{"formula": "O₂ adsorbed on the clean m-ZrO₂(001) surface", "case": "molecular adsorbate, areal density 0.93 nm⁻²", "xc": "r2SCAN+rVV10", "remark": "the surface is metastable, as it has a lower form", "substrate deformation energy E_def,sub [eV]": 0.02, "distortion energy of the adsorbate, E_dist,ads [eV]": 0.00, "interaction term of the adsorption energy, with adsorbate and surface in their deformed geometries [eV]": -0.32, "change in nonlocal dispersion energy on adsorption [eV]": -0.13, "zero-point energy change upon adsorption (ΔZPE) [eV]": 0.03, "largest harmonic wavenumber of the adsorbed species [cm⁻¹]": 1598}